Computed values

Crystal & Theory & Remark & Refractive index n at λ = 1550 nm \\
\hline
amorphous Sn15Ge13As22Se50 & r²SCAN with HSE06's shift & a learned potential made the glass & 3.252 \\
amorphous Ge50Se50 (at.%) & r²SCAN with HSE06's shift & a learned potential made the glass & 3.547 \\
amorphous Ge37Te13Se50 & r²SCAN with HSE06's shift & a learned potential made the glass & 2.952 \\
amorphous Ge28Te29Se43 & r²SCAN with HSE06's shift & a learned potential made the glass & 3.022 \\
amorphous Ge22As43Te35 & r²SCAN with HSE06's shift & a learned potential made the glass & 4.221 \\
amorphous Ge31Te69 & r²SCAN with HSE06's shift & a learned potential made the glass & 4.547 \\
amorphous Sb40Se39S21 & r²SCAN with HSE06's shift & a learned potential made the glass & 3.144 \\
amorphous Ge12Sb30Te58 & r²SCAN with HSE06's shift & a learned potential made the glass & 4.882 \\
amorphous As29Sb31Se10S30 & r²SCAN with HSE06's shift & a learned potential made the glass & 3.427 \\
amorphous Si38Te62 & r²SCAN with HSE06's shift & a learned potential made the glass & 2.898 \\
amorphous In15Ge13Te72 & r²SCAN with HSE06's shift & a learned potential made the glass & 4.442 \\
amorphous Ga23Ge28Te27Se22 & r²SCAN with HSE06's shift & a learned potential made the glass & 3.690 \\